Simulation summary

Within r²SCAN, PrCu2Sn2 (P4/nmm) is found to have a density of 7.96 g/cm³, an energy above competing phases of -19 meV/atom and a states at Fermi level of 0.33 per eV per atom.
Within r2SCAN+rVV10, stannum indium sulfide (R3m) is found to have a density of 4.55 g/cm³, an energy above competing phases of 17 meV/atom and a cohesive energy of 3.67 eV/atom.
Within r2SCAN+rVV10, SrPtAs (P2₁3) is found to have a density of 8.40 g/cm³, an energy above competing phases of 52 meV/atom, a cohesive energy of 4.81 eV/atom and a states at Fermi level of 0.16 per eV per atom.
Within r²SCAN, perovskite lanthanum tungsten nitride is found to have a density of 9.34 g/cm³, an energy above competing phases of -93 meV/atom and a cohesive energy of 6.47 eV/atom.
Cd₂AsI (I4̄2d) was studied in r²SCAN, where its density equals 5.20 g/cm³, its energy above competing phases equals 0 meV/atom and its cohesive energy equals 1.96 eV/atom.
NbTe₅ (Cmcm) was studied in vdW-DF-cx, where its density equals 6.75 g/cm³, its energy above competing phases equals 65 meV/atom and its states at Fermi level equals 0.55 per eV per atom.
Within r²SCAN, Ba₂Ta₂O₇ (Cmcm) is found to have a density of 7.64 g/cm³, an energy above competing phases of 14 meV/atom and a cohesive energy of 6.89 eV/atom.
DySiO (R-3m) was studied in r2SCAN+rVV10, where its density equals 6.73 g/cm³ and its energy above competing phases equals -9 meV/atom.